DFT results

[r2SCAN meta-GGA] O vacancy with added H near the amorphous HfO2/amorphous InGaZn4O7 interface, 0.2 Å into the amorphous HfO2 from interface 1 (remark: one site in one model; the defect moves or rebonds away from this site; a lower structure may be missing; the passivant doesn't stay bonded at the defect; includes a wider rearrangement of the stack; not checked against measurements): EB, positive when bound, relative to interstitial H 4.7 Å deep in amorphous HfO2, EF = E_VBM of amorphous InGaZn4O7 = -1.13 eV, binding energy versus interstitial H 4.7 Å into amorphous HfO2, positive if bound, EF at the center of the a-InGaZn4O7 band gap = -1.13 eV, Eb (positive if bound) vs. interstitial H 4.7 Å into amorphous HfO2, EF at the conduction band minimum of amorphous InGaZn4O7 = -1.13 eV